First-principles data

The reaction Ga (adatom) + In (top layer) → Ga (top layer) + In (adatom) (an adatom's exchange into the top layer) on clean InN(10-10) (1.61 nm² cell) was studied in HSE06-D3(BJ)//r2SCAN+rVV10 (remark: not checked against measurements; its electronic state is in doubt), where its energy change of the reaction equals -1.07 eV and its ΔEr (product at best site found) equals -1.18 eV.